DFT results

## bcc Mo
DFT-LDA results
density of states within about 0.2 eV of the Fermi level: 0.622 states/eV per atom
mean Fermi velocity: 8.179 10⁵ m/s
shear modulus (Hill average): 134.0 GPa
Young's modulus (Hill average): 349.4 GPa
elastic constant C11: 521.4 GPa
elastic constant C12: 185.3 GPa
experimental value: shear modulus 125 GPa (polycrystal, 293 K), Young's modulus 331 GPa (298 K), C11 463.7 GPa (bcc, 298 K), C12 176 GPa (bcc, single crystal, 298 K)

## matlockite-type SmOCl, biaxially strained by +1.6% in the (110) plane, cell otherwise fixed
GGA-PBEsol results
density of states within about 0.2 eV of the Fermi level: 2.431 states/eV per atom
spin polarisation near the Fermi level: 100 %
largest spin moment on one atom: 4.983 μB
energy relative to the unstrained cell: 4.851 meV/atom
mean in-plane stress, positive in tension: 2.599 GPa

## VNbO4 (Cmmm)
GGA-PBEsol results
density of states within about 0.2 eV of the Fermi level: 0.564 states/eV per atom
spin polarisation near the Fermi level: 82.55 %
largest spin moment on one atom: 1.482 μB

## TaSe2, sheet, +1.2% biaxial strain in its plane
GGA-PBE results
density of states within about 0.2 eV of the Fermi level: 0.822 states/eV per atom
energy relative to the unstrained cell: 3.908 meV/atom
mean in-plane stress, positive in tension: 1.507 N/m